{"formula": "RbMgRhCl6", "sg": "P312", "case": "(11-20) surface, 9.4 Å film", "xc": "HISS", "calculated Eg^dir [eV]": 3.344}
{"formula": "CoSeS", "sg": "P213", "case": "(001) facet, 5.6 Å thick", "xc": "v2-sregTM", "IP [eV]": 5.0}
{"formula": "In3GaAs2SbP", "sg": "C2", "xc": "MACE-MPA-0 (machine-learned potential)", "average volume per atom [Å^3/atom]": 29}
{"formula": "AuAlS2", "sg": "P2/c", "case": "(010) surface, 14.1 Å film", "xc": "HSE03", "conduction band minimum below the vacuum level [eV]": 3.6}
{"formula": "Sc2N", "sg": "R-3m", "xc": "DFT (PBEsol)", "wavenumber of the lowest-lying optical phonon at the Brillouin zone centre (negative if imaginary) [cm-1]": 51.68}
{"formula": "Ni3AgSn2Bi", "sg": "Cm", "case": "(010) facet, 10.4 Å thick", "xc": "DFT (PBEsol)", "work function Φ [eV]": 4.5}
{"formula": "InAlS3", "sg": "Cmc21", "xc": "PET-OMat-S+D3(BJ) (machine-learned potential)", "bulk modulus [GPa]": 40}
{"formula": "In3P2Sb", "sg": "Cmc21", "xc": "DFT-LDA", "remark": "doubtful: it includes the strain energy of another functional's geometry", "formation energy [eV atom⁻¹]": -0.1}
{"formula": "RbLaW2O8", "sg": "C2/m", "case": "Cl_O (site 4 of 5), 1 out of 16", "xc": "r2SCAN meta-GGA", "total spin moment ms of the cell [Bohr magnetons]": 1}
{"formula": "ordered Hg0.25Zn0.75S0.75Se0.25", "sg": "P3m1", "case": "Ag_Hg (next to 4 S), doped with 12.5% silver", "xc": "r2SCAN meta-GGA", "remark": "doubtful: the moment doesn't fit the electron count, so bands are partly filled on this k-mesh", "total spin moment ms of the cell [Bohr magnetons]": 0.556, "maximum site-projected spin moment [Bohr magnetons]": 0.087}
{"formula": "ordered Cd0.25Zn0.75Se0.5Te0.5", "sg": "P3m1", "xc": "Stillinger-Weber (force field)", "remark": "without LO-TO splitting", "maximum zone-center phonon frequency (no LO-TO splitting) [cm-1]": 309}
{"formula": "CuSe2Cl", "sg": "P21/c", "xc": "HISS+SOC", "conduction-band effective mass [m₀]": 0.78}
{"formula": "Bi3InO6", "sg": "R-3", "case": "Zn_In (site 2 of 2), 1 out of 4", "xc": "r2SCAN meta-GGA", "cell length a [Å]": 10.22, "lattice parameter c [Å]": 10.78, "mean dopant–neighbour distance over the 6 closest atoms [Å]": 2.157, "atomic volume change ΔΩ/Ω0 [%]": -1.701}
{"formula": "Ca3Pd4Al4", "sg": "I-42m", "case": "Zn_Pd, 1 out of 12", "xc": "r2SCAN meta-GGA", "near-Fermi-level density of states (DOS, window half-width ≈ 0.4 eV) [states/eV per atom]": 0.435}
{"formula": "Ti2Te", "sg": "I4/mmm", "case": "Hf_Ti, 1 out of 18", "xc": "r2SCAN meta-GGA", "near-Fermi-level density of states (DOS, window half-width ≈ 0.4 eV) [states/eV per atom]": 0.807}
{"formula": "TiSn3S6Te2", "sg": "P3m1", "case": "P_S (site 3 of 6), 1 out of 24", "xc": "r2SCAN+D3(BJ)", "cell length a [Å]": 3.692, "lattice parameter c [Å]": 24.35, "mean dopant–neighbour distance over the 3 closest atoms [Å]": 2.573, "atomic volume change ΔΩ/Ω0 [%]": -1.109}